Simulation summary

Ag3Ba4Pb4Zn [Imm2] was studied in r²SCAN (remark: doubtful: it includes the strain energy of another functional's geometry), where its excess enthalpy over a mechanical mixture of P63/mmc BaZnPb and P63/mmc BaAgPb equals -0.578 meV per atom.